Relaxed structures from a DFT study of a Si dangling bond (backed by three Si) near the interface of SiO2 on Si(001)

They can include metastable forms and reference structures, such as a clean host or a free molecule. Learned potentials proposed many of the starting structures, and made any amorphous part.

A reaction's end (H6O86Si166, charge +1, net moment 1 μB), relaxed in r2SCAN:
258
Lattice="12.1738 0 0 0 12.1738 0 -0.3008 0.1299 29.8115" pbc="T T T"
O 5.969 6.067 0.094
Si 9.386 11.199 0.109
O 3.842 1.373 0.19
Si 11.685 7.929 0.447
Si 2.491 9.008 0.377
Si 2.296 0.909 0.527
O 10.457 10.023 0.49
Si 4.482 5.54 0.625
Si 7.135 10.547 0.624
Si 5.314 1.914 0.683
Si 7.457 6.609 0.655
Si 11.925 3.799 0.785
H 0.061 6.495 0.808
Si 9.558 3.239 0.89
O 9.931 0.229 1.035
Si 2.354 10.992 1.691
Si 3.506 7.343 1.786
Si 6.137 0.072 1.914
Si 7.199 8.573 1.927
Si 1.178 2.386 1.981
Si 8.411 4.945 2.004
Si 10.912 9.435 2.006
Si 4.837 3.728 2.059
Si 9.687 1.349 2.212
Si -0.015 5.66 2.155
Si 5.313 8.005 3.233
Si 0.553 10.42 3.183
Si 4.202 11.562 3.154
Si 2.957 3.137 3.335
Si 1.805 6.658 3.286
Si 7.818 0.681 3.431
Si 11.595 1.777 3.449
Si 6.651 4.277 3.406
Si 10.19 5.571 3.396
Si 9.014 9.081 3.354
Si 3.571 1.214 4.577
Si 5.997 6.176 4.635
Si 1.133 8.554 4.569
Si 4.762 9.8 4.633
Si 10.897 3.68 4.688
Si 2.386 4.91 4.741
Si 8.449 10.965 4.683
Si -0.038 12.108 4.739
Si 7.221 2.478 4.784
Si 9.648 7.355 4.793
Si 1.796 0.607 6.026
Si 5.354 1.833 6.031
Si 11.53 7.97 6.04
Si 2.947 9.157 5.989
Si 6.601 10.364 6.021
Si 9.076 3.077 6.077
Si 0.532 4.309 6.054
Si 4.221 5.53 6.054
Si 7.791 6.733 6.073
Si 10.27 11.553 6.059
Si 9.681 1.233 7.402
Si 1.151 2.453 7.375
Si 4.788 3.673 7.391
Si 8.434 4.901 7.42
Si -0.066 6.133 7.405
Si 3.578 7.353 7.393
Si 7.209 8.56 7.424
Si 10.885 9.757 7.436
Si 2.366 10.965 7.394
Si 5.997 12.192 7.389
Si 7.833 0.64 8.741
Si 2.965 3.078 8.747
Si 11.503 1.858 8.752
Si 6.608 4.271 8.77
Si 10.274 5.522 8.759
Si 1.762 6.725 8.759
Si 5.395 7.94 8.784
Si 9.047 9.143 8.786
Si 0.539 10.393 8.771
Si 4.181 11.573 8.759
Si -0.069 0.054 10.128
Si 3.567 1.246 10.101
Si 7.239 2.457 10.124
Si 10.902 3.692 10.116
Si 2.379 4.897 10.122
Si 5.994 6.093 10.145
Si 9.642 7.304 10.148
Si 1.129 8.547 10.105
Si 4.79 9.767 10.131
Si 8.442 10.999 10.111
Si 1.751 0.661 11.492
Si 5.396 1.846 11.456
Si 9.067 3.103 11.477
Si 0.572 4.277 11.482
Si 4.175 5.495 11.531
Si 7.82 6.678 11.521
Si 11.484 7.926 11.47
Si 2.953 9.138 11.457
Si 6.616 10.398 11.473
Si 10.264 11.627 11.467
Si 9.684 1.298 12.833
Si -0.029 6.101 12.822
Si 7.192 8.55 12.8
Si 10.835 9.767 12.78
Si 2.335 10.962 12.781
Si 5.999 12.225 12.84
Si 1.19 2.484 12.902
Si 4.812 3.638 12.861
Si 8.45 4.864 12.931
Si 3.536 7.347 12.867
Si 8.993 9.198 14.133
Si 0.502 10.326 14.102
Si 4.143 11.554 14.144
Si 7.832 0.749 14.172
Si 11.5 1.904 14.223
Si 10.36 5.512 14.199
Si 5.377 7.98 14.18
Si 3.054 3.012 14.297
Si 6.582 4.225 14.292
Si 1.74 6.696 14.264
Si 9.723 7.402 15.45
Si 8.371 11.067 15.449
Si -0.098 12.156 15.431
Si 5.98 6.164 15.504
Si 3.594 1.103 15.64
Si 10.929 3.713 15.649
Si 2.509 4.89 15.615
Si 1.052 8.547 15.572
Si 4.777 9.784 15.564
Si 7.154 2.392 15.761
Si 7.947 6.59 16.668
Si 10.281 11.443 16.736
Si 1.776 0.109 16.821
Si 2.831 9.358 16.832
Si 6.444 10.929 16.793
Si 8.896 3.552 16.901
Si 0.687 4.326 16.942
Si 11.252 8.465 16.903
Si 5.542 1.051 17.012
Si 4.308 5.574 17.031
O 8.297 5.063 17.145
O 10.735 9.962 17.269
O 2.325 10.827 17.335
O 0.407 5.789 17.603
H 4.8 4.35 17.733
H 10.036 0.158 17.903
O 7.848 7.623 17.927
O 1.262 0.774 18.216
O 1.04 3.36 18.212
O 3.065 8.428 18.174
O 6.891 10.161 18.187
O 9.244 3.098 18.436
O 11.347 7.846 18.411
Si 4.14 7.305 18.665
Si 7.028 8.677 18.83
Si 11.718 6.346 18.85
O 10.382 5.463 18.993
O 5.534 8.079 18.975
Si 1.586 2.101 19.064
Si 4.61 1.354 19.214
O 3.198 2.197 19.25
Si 9.675 4.148 19.605
O 4.332 12.027 19.808
O 3.703 6.721 20.139
O 5.625 2.144 20.201
O 0.43 6.33 20.182
O 7.831 8.815 20.222
O 8.396 4.641 20.431
O 0.792 1.985 20.471
O 10.761 3.419 20.517
H 2.125 11.023 20.575
O 6.053 5.711 20.787
Si 3.458 11.389 21.044
O 8.008 1.483 21.083
H 2.396 7.999 21.105
O 8.714 11.153 21.131
O 10.596 0.876 21.162
Si 11.541 2.202 21.204
Si 4.695 6.354 21.389
Si 6.557 2.038 21.519
Si 7.262 4.93 21.518
Si 8.113 9.709 21.541
Si 9.109 0.447 21.657
Si 0.535 6.951 21.665
O 4.193 10.081 21.654
O 1.712 8.047 21.781
O 11.307 7.656 22.04
O 6.73 3.526 22.132
O 3.354 0.334 22.214
O 5.071 7.694 22.199
O 3.987 5.248 22.327
O 6.709 9.838 22.32
O 9.182 9.045 22.536
O 5.868 1.079 22.641
Si 5.225 9.258 22.573
O 11.783 2.661 22.738
O 0.764 5.692 22.656
O 7.77 5.86 22.747
O 3.891 2.683 23.147
Si 4.339 1.138 23.203
O 9.955 4.571 23.195
Si 10.384 8.237 23.216
O 9.014 0.533 23.277
Si 3.858 4.225 23.573
Si 8.943 5.657 23.842
Si 10.991 3.522 23.857
O 9.738 7.036 24.103
Si 1.067 5.309 24.185
O 11.288 9.143 24.221
O 4.956 9.424 24.173
O 2.435 4.48 24.285
O 11.299 0.245 24.45
Si 9.849 0.941 24.587
O 4.245 0.478 24.689
O 5.019 4.5 24.679
O 10.089 2.528 24.756
O -0.114 4.346 24.751
O 1.693 12.006 24.97
O 1.166 6.662 25.052
O 4.782 7.043 25.139
O 8.358 5.117 25.243
Si 5.419 8.501 25.423
O 7.05 8.485 25.562
Si 0.212 12.161 25.602
Si 3.083 0.13 25.758
Si 11.176 9.375 25.825
O 9.094 0.444 25.909
Si 4.915 5.605 25.855
O 9.582 9.405 26.099
O -0.259 10.753 26.295
Si 1.123 7.386 26.488
O 2.259 8.54 26.528
O 0.292 1.313 26.578
O 11.864 8.141 26.642
Si 8.052 9.261 26.576
O 2.891 1.424 26.731
Si 7.727 5.063 26.716
O 3.317 11.034 26.731
O 3.639 5.24 26.764
O 6.25 5.713 26.756
O 7.451 10.752 26.779
O 4.827 8.99 26.856
O 7.476 3.536 27.17
Si 3.341 9.505 27.24
Si 8.292 12.075 27.174
Si 1.532 1.934 27.459
O 1.689 3.559 27.648
O 1.371 6.23 27.625
O 8.71 5.878 27.732
O 7.289 1.01 27.769
Si 2.446 5.006 27.815
O 8.108 8.479 27.995
Si 7.299 2.5 28.384
O 9.33 11.672 28.358
Si 8.689 7.162 28.741
O 3.074 9.421 28.843
O 1.272 1.203 28.891
O 5.915 2.611 29.235
H 6.065 10.465 29.182
O 8.582 2.771 29.331
O 3.148 5.137 29.276
O 10.238 7.486 29.252
O 0.651 8.628 29.711

A reaction's end (H6O86Si166, charge +1, net moment 1 μB), relaxed in r2SCAN:
258
Lattice="12.1738 0 0 0 12.1738 0 -0.3008 0.1299 29.8115" pbc="T T T"
O 5.976 6.064 0.085
Si 9.382 11.251 0.105
O 3.875 1.344 0.172
Si 2.443 0.635 0.347
Si 2.489 8.871 0.383
O 10.43 10.069 0.449
Si 4.494 5.535 0.62
Si 11.734 7.653 0.619
Si 7.137 10.56 0.616
Si 5.349 1.907 0.696
Si 11.88 3.922 0.673
Si 7.463 6.616 0.651
Si 9.535 3.277 0.865
O 9.929 0.273 1.045
H 1.54 1.366 1.467
Si 2.385 10.863 1.704
Si 3.537 7.303 1.828
Si 6.148 0.067 1.924
Si 7.211 8.584 1.919
Si 10.91 9.42 1.901
Si 4.84 3.723 2.049
Si 8.409 4.966 2.018
Si 12.11 5.841 1.989
Si 1 2.706 2.146
Si 9.664 1.399 2.205
Si 0.503 10.422 3.148
Si 5.338 8.008 3.236
Si 4.209 11.56 3.153
Si 1.77 6.639 3.26
Si 9.044 9.097 3.319
Si 7.816 0.696 3.44
Si 2.971 3.165 3.352
Si 6.648 4.281 3.408
Si 10.235 5.554 3.381
Si 11.504 1.83 3.535
Si 1.129 8.556 4.54
Si 3.543 1.21 4.571
Si 5.997 6.179 4.642
Si 4.764 9.795 4.635
Si 2.37 4.938 4.749
Si 8.453 10.963 4.665
Si -0.041 12.117 4.721
Si 7.205 2.486 4.793
Si 10.836 3.726 4.754
Si 9.652 7.352 4.754
Si 1.779 0.612 6.028
Si 5.333 1.837 6.026
Si 11.522 7.976 6.017
Si 2.933 9.16 5.974
Si 6.605 10.373 6.013
Si 10.265 11.559 6.049
Si 9.037 3.085 6.118
Si 0.521 4.316 6.067
Si 4.213 5.539 6.056
Si 7.803 6.739 6.061
Si 9.669 1.23 7.407
Si 1.141 2.459 7.379
Si 4.776 3.679 7.391
Si 8.415 4.919 7.438
Si -0.07 6.149 7.403
Si 3.569 7.364 7.389
Si 7.208 8.563 7.413
Si 10.882 9.758 7.422
Si 2.358 10.966 7.387
Si 5.987 12.195 7.383
Si 7.821 0.639 8.742
Si 2.955 3.082 8.749
Si 11.492 1.859 8.754
Si 6.591 4.279 8.777
Si 10.27 5.529 8.759
Si 1.755 6.734 8.76
Si 5.391 7.947 8.776
Si 9.044 9.148 8.777
Si 0.531 10.396 8.765
Si 4.173 11.576 8.754
Si -0.075 0.055 10.125
Si 3.561 1.248 10.1
Si 7.233 2.461 10.123
Si 10.896 3.697 10.115
Si 2.371 4.904 10.121
Si 5.98 6.101 10.146
Si 9.637 7.311 10.145
Si 1.123 8.554 10.105
Si 4.784 9.77 10.127
Si 8.433 10.998 10.109
Si 1.746 0.663 11.49
Si 5.391 1.847 11.455
Si 9.061 3.106 11.475
Si 0.566 4.28 11.482
Si 4.165 5.5 11.533
Si 7.813 6.682 11.518
Si 11.478 7.93 11.469
Si 2.948 9.141 11.455
Si 6.609 10.398 11.472
Si 10.257 11.628 11.464
Si 9.679 1.3 12.83
Si -0.035 6.105 12.821
Si 7.186 8.551 12.8
Si 10.83 9.77 12.779
Si 2.332 10.964 12.78
Si 5.995 12.226 12.838
Si 1.186 2.486 12.9
Si 4.806 3.64 12.858
Si 8.444 4.867 12.928
Si 3.528 7.351 12.868
Si 8.989 9.2 14.132
Si 0.498 10.327 14.101
Si 4.14 11.555 14.144
Si 7.828 0.75 14.17
Si 11.495 1.905 14.22
Si 10.354 5.514 14.197
Si 5.372 7.981 14.18
Si 3.05 3.013 14.296
Si 6.577 4.227 14.291
Si 1.734 6.698 14.264
Si 9.719 7.404 15.449
Si 8.368 11.069 15.447
Si -0.101 12.157 15.429
Si 5.975 6.165 15.504
Si 3.591 1.104 15.641
Si 10.924 3.714 15.647
Si 2.506 4.892 15.613
Si 1.048 8.549 15.572
Si 4.774 9.785 15.565
Si 7.151 2.393 15.76
Si 7.943 6.591 16.666
Si 10.278 11.445 16.734
Si 1.773 0.109 16.82
Si 2.828 9.357 16.833
Si 6.442 10.93 16.793
Si 8.892 3.553 16.9
Si 0.683 4.327 16.938
Si 11.248 8.467 16.902
Si 5.54 1.052 17.012
Si 4.304 5.574 17.032
O 8.293 5.064 17.142
O 10.731 9.964 17.268
O 2.321 10.827 17.335
O 0.403 5.79 17.599
H 4.795 4.348 17.732
H 10.033 0.161 17.9
O 7.846 7.624 17.925
O 1.259 0.773 18.214
O 1.038 3.361 18.208
O 3.063 8.426 18.175
O 6.891 10.162 18.187
O 9.24 3.101 18.437
O 11.347 7.849 18.411
Si 4.14 7.304 18.667
Si 11.715 6.347 18.847
Si 7.027 8.678 18.828
O 10.377 5.468 18.989
O 5.533 8.081 18.975
Si 1.584 2.102 19.06
Si 4.609 1.356 19.213
O 3.196 2.197 19.246
Si 9.675 4.152 19.604
O 4.333 12.029 19.81
O 3.709 6.721 20.145
O 5.618 2.15 20.204
O 0.43 6.324 20.177
O 7.832 8.813 20.22
O 8.4 4.644 20.437
O 0.793 1.987 20.468
O 10.766 3.425 20.512
H 2.137 11.009 20.584
O 6.062 5.721 20.796
O 10.593 0.877 21.141
O 8.004 1.485 21.07
H 2.408 7.972 21.107
O 8.711 11.154 21.121
Si 3.466 11.391 21.051
Si 11.539 2.202 21.195
Si 4.7 6.357 21.397
Si 6.557 2.041 21.516
Si 7.268 4.933 21.525
Si 8.124 9.706 21.537
Si 9.108 0.449 21.64
Si 0.544 6.932 21.665
O 4.213 10.098 21.675
O 1.722 8.029 21.78
O 6.733 3.527 22.134
O 11.321 7.637 22.054
O 3.353 0.347 22.211
O 5.066 7.699 22.21
O 3.998 5.243 22.331
O 6.728 9.825 22.333
O 9.207 9.048 22.52
O 5.872 1.078 22.64
O 0.78 5.662 22.642
Si 5.239 9.261 22.587
O 11.774 2.648 22.734
O 7.778 5.858 22.756
Si 4.346 1.134 23.206
O 3.9 2.681 23.177
O 9.968 4.58 23.203
Si 10.398 8.239 23.218
O 9.016 0.54 23.259
Si 3.874 4.228 23.584
Si 8.953 5.663 23.85
Si 10.994 3.515 23.856
O 9.74 7.047 24.109
Si 1.074 5.297 24.177
O 11.301 9.148 24.22
O 4.977 9.43 24.189
O 2.454 4.491 24.301
O 11.289 0.239 24.452
Si 9.838 0.939 24.579
O 4.254 0.448 24.684
O -0.096 4.322 24.747
O 5.041 4.508 24.682
O 10.087 2.525 24.755
O 1.14 6.661 25.029
O 1.694 12.004 24.958
O 4.792 7.051 25.144
O 8.373 5.123 25.251
Si 5.431 8.505 25.441
O 7.059 8.484 25.598
Si 0.213 12.158 25.592
Si 3.087 12.282 25.748
Si 11.181 9.38 25.825
O 9.059 0.439 25.885
Si 4.935 5.613 25.859
O 9.589 9.432 26.086
O -0.244 10.755 26.297
Si 1.113 7.378 26.469
O 2.257 8.527 26.494
O 0.3 1.32 26.56
O 11.862 8.14 26.639
Si 8.075 9.256 26.605
O 2.906 1.414 26.713
Si 7.739 5.071 26.724
O 3.292 11.024 26.748
O 3.663 5.234 26.768
O 6.267 5.733 26.759
O 7.458 10.739 26.823
O 4.819 8.991 26.868
O 7.461 3.542 27.156
Si 3.322 9.483 27.238
Si 8.275 12.089 27.169
Si 1.547 1.942 27.419
O 1.708 3.553 27.641
O 1.376 6.217 27.595
O 7.25 1.021 27.737
Si 2.46 5.01 27.807
O 8.727 5.855 27.752
O 8.182 8.461 28.01
Si 7.287 2.504 28.366
O 9.325 11.758 28.36
Si 8.74 7.137 28.771
O 3.026 9.372 28.835
O 1.303 1.181 28.859
O 5.91 2.618 29.233
H 6.043 10.496 29.185
O 8.565 2.767 29.32
O 3.147 5.146 29.274
O 10.272 7.392 29.317
O 0.68 8.416 29.804

A reaction's end (H6O86Si166, charge +1, net moment 1 μB), relaxed in r2SCAN:
258
Lattice="12.1738 0 0 0 12.1738 0 -0.3008 0.1299 29.8115" pbc="T T T"
O 5.978 6.076 0.081
Si 9.376 11.225 0.096
O 3.831 1.379 0.193
Si 2.501 8.989 0.376
Si 2.285 0.91 0.522
Si 11.786 7.715 0.533
O 10.415 10.047 0.479
Si 4.492 5.557 0.623
Si 7.46 6.636 0.641
Si 7.126 10.563 0.613
Si 5.306 1.918 0.68
Si 11.896 3.828 0.785
Si 9.537 3.264 0.899
O 9.909 0.277 1.002
Si 2.346 10.986 1.681
Si 0.183 5.853 1.778
Si 3.546 7.36 1.801
Si 6.127 0.076 1.91
Si 7.209 8.591 1.923
Si 10.929 9.398 1.919
Si 1.167 2.408 1.962
Si 8.364 4.952 1.998
Si 4.826 3.734 2.051
Si 9.675 1.362 2.205
H 11.06 6.309 2.641
Si 0.528 10.411 3.148
Si 4.193 11.56 3.145
Si 5.339 8.014 3.24
Si 2.949 3.137 3.327
Si 1.831 6.652 3.274
Si 9.046 9.076 3.323
Si 7.814 0.675 3.426
Si 11.599 1.761 3.426
Si 6.624 4.271 3.421
Si 10.023 5.479 3.544
Si 1.121 8.552 4.538
Si 3.564 1.211 4.567
Si 5.988 6.179 4.644
Si 4.757 9.803 4.631
Si 10.924 3.639 4.706
Si 2.384 4.909 4.73
Si 8.452 10.95 4.667
Si -0.038 12.093 4.721
Si 7.217 2.469 4.784
Si 9.604 7.375 4.829
Si 1.789 0.604 6.016
Si 5.345 1.831 6.028
Si 11.529 7.962 6.029
Si 2.933 9.151 5.974
Si 6.6 10.367 6.014
Si 10.267 11.553 6.046
Si 9.069 3.075 6.081
Si 0.544 4.314 6.063
Si 4.21 5.528 6.054
Si 7.759 6.734 6.105
Si 9.678 1.226 7.401
Si 1.151 2.447 7.372
Si 4.785 3.671 7.389
Si 8.43 4.898 7.429
Si -0.071 6.134 7.407
Si 3.567 7.355 7.388
Si 7.191 8.572 7.437
Si 10.881 9.755 7.424
Si 2.359 10.961 7.384
Si 5.993 12.191 7.386
Si 7.827 0.639 8.739
Si 11.499 1.857 8.749
Si 2.962 3.076 8.746
Si 6.601 4.267 8.773
Si 10.271 5.52 8.762
Si 1.757 6.725 8.76
Si 5.379 7.942 8.788
Si 9.045 9.144 8.783
Si 0.533 10.391 8.764
Si 4.175 11.57 8.752
Si -0.073 0.051 10.124
Si 3.563 1.242 10.098
Si 7.235 2.454 10.126
Si 10.899 3.69 10.116
Si 2.375 4.896 10.121
Si 5.987 6.092 10.143
Si 9.637 7.305 10.148
Si 1.123 8.549 10.104
Si 4.78 9.769 10.134
Si 8.438 10.999 10.109
Si 1.747 0.66 11.49
Si 5.391 1.843 11.456
Si 9.064 3.102 11.477
Si 0.569 4.276 11.482
Si 4.17 5.493 11.531
Si 7.814 6.679 11.52
Si 11.479 7.926 11.47
Si 2.945 9.139 11.458
Si 6.611 10.397 11.472
Si 10.26 11.627 11.466
Si 9.681 1.297 12.833
Si -0.033 6.101 12.821
Si 7.187 8.55 12.799
Si 10.831 9.767 12.78
Si 2.33 10.963 12.783
Si 5.995 12.223 12.84
Si 1.187 2.482 12.901
Si 4.808 3.636 12.86
Si 8.446 4.864 12.929
Si 3.531 7.347 12.866
Si 8.989 9.198 14.132
Si 0.497 10.326 14.104
Si 4.14 11.553 14.145
Si 7.829 0.749 14.171
Si 11.497 1.904 14.223
Si 10.356 5.512 14.198
Si 5.373 7.979 14.179
Si 3.051 3.011 14.297
Si 6.579 4.225 14.291
Si 1.736 6.696 14.264
Si 9.721 7.402 15.449
Si 8.368 11.067 15.448
Si -0.102 12.156 15.432
Si 5.977 6.164 15.503
Si 3.591 1.102 15.641
Si 10.926 3.714 15.648
Si 2.508 4.89 15.614
Si 1.049 8.547 15.572
Si 4.774 9.784 15.564
Si 7.152 2.392 15.761
Si 7.944 6.591 16.666
Si 10.277 11.443 16.736
Si 1.774 0.109 16.823
Si 2.829 9.357 16.833
Si 6.441 10.929 16.793
Si 8.893 3.553 16.901
Si 0.685 4.327 16.94
Si 11.25 8.465 16.903
Si 5.54 1.051 17.013
Si 4.307 5.573 17.032
O 8.293 5.063 17.143
O 10.731 9.961 17.267
O 2.322 10.826 17.335
O 0.407 5.79 17.601
H 4.798 4.346 17.729
H 10.029 0.157 17.902
O 7.847 7.625 17.924
O 1.261 0.773 18.217
O 1.039 3.359 18.208
O 3.064 8.426 18.175
O 6.89 10.162 18.186
O 9.243 3.101 18.437
O 11.349 7.848 18.411
Si 4.14 7.304 18.668
Si 11.719 6.346 18.849
Si 7.029 8.678 18.829
O 10.382 5.466 18.989
O 5.535 8.08 18.974
Si 1.585 2.102 19.063
Si 4.61 1.356 19.215
O 3.198 2.198 19.246
Si 9.677 4.152 19.605
O 4.334 12.029 19.81
O 3.708 6.722 20.143
O 5.623 2.15 20.201
O 0.433 6.326 20.18
O 7.835 8.817 20.219
O 8.399 4.647 20.433
O 0.794 1.989 20.47
O 10.765 3.426 20.515
H 2.133 11.018 20.583
O 6.059 5.716 20.791
O 8.007 1.485 21.072
H 2.404 7.986 21.105
O 8.718 11.157 21.122
Si 3.464 11.393 21.051
O 10.597 0.881 21.151
Si 11.542 2.206 21.202
Si 4.701 6.359 21.395
Si 6.559 2.041 21.516
Si 7.267 4.933 21.523
Si 8.123 9.711 21.537
Si 9.111 0.451 21.647
Si 0.541 6.943 21.665
O 4.205 10.092 21.669
O 1.719 8.039 21.779
O 11.314 7.649 22.041
O 6.736 3.527 22.132
O 3.355 0.346 22.213
O 5.076 7.701 22.201
O 3.994 5.254 22.335
O 6.723 9.838 22.322
O 9.198 9.051 22.526
O 5.871 1.081 22.638
Si 5.238 9.263 22.581
O 11.781 2.66 22.738
O 0.773 5.682 22.653
O 7.775 5.861 22.752
Si 4.344 1.143 23.204
O 3.9 2.69 23.152
O 9.962 4.579 23.198
Si 10.395 8.241 23.214
O 9.015 0.542 23.265
Si 3.867 4.231 23.581
Si 8.95 5.664 23.847
Si 10.994 3.523 23.858
O 9.742 7.045 24.104
Si 1.073 5.308 24.185
O 11.303 9.147 24.214
O 4.979 9.425 24.183
O 2.444 4.485 24.294
O 11.29 0.246 24.454
Si 9.84 0.945 24.584
O 4.249 0.479 24.688
O 5.029 4.504 24.686
O 10.087 2.532 24.755
O -0.106 4.342 24.751
O 1.166 6.666 25.044
O 1.694 12.019 24.959
O 4.795 7.047 25.148
O 8.368 5.125 25.25
Si 5.435 8.503 25.436
O 7.064 8.478 25.587
Si 0.214 12.169 25.597
Si 3.084 0.131 25.754
Si 11.187 9.384 25.819
O 9.063 0.45 25.892
Si 4.928 5.609 25.864
O 9.592 9.429 26.079
O -0.242 10.758 26.291
Si 1.124 7.388 26.484
O 2.266 8.535 26.527
O 0.295 1.324 26.569
O 11.867 8.145 26.635
Si 8.076 9.258 26.591
O 2.895 1.423 26.73
Si 7.738 5.063 26.723
O 3.312 11.032 26.723
O 3.654 5.24 26.774
O 6.262 5.717 26.765
O 7.455 10.742 26.803
O 4.834 8.996 26.863
O 7.473 3.531 27.16
Si 3.343 9.505 27.24
Si 8.285 12.08 27.171
Si 1.536 1.937 27.455
O 1.371 6.225 27.613
O 1.7 3.56 27.654
O 8.725 5.855 27.75
O 7.281 1.013 27.775
Si 2.452 5.01 27.816
O 8.181 8.466 28.001
O 9.336 11.7 28.347
Si 7.29 2.506 28.382
Si 8.748 7.145 28.756
O 3.081 9.422 28.843
O 1.267 1.201 28.883
O 5.903 2.618 29.23
H 6.039 10.467 29.184
O 8.563 2.802 29.339
O 3.143 5.159 29.283
O 10.287 7.41 29.291
O 0.698 8.538 29.735
